AlOBr (Pmmn) by QSGW => minimum vertical gap E_g,dir in qsGW 8.09 eV